DFT results

| compound | symmetry | functional | formation energy [eV/atom] |
|---|---|---|---|
| YMoB4 | Pbam | r2SCAN+rVV10 | -0.69 |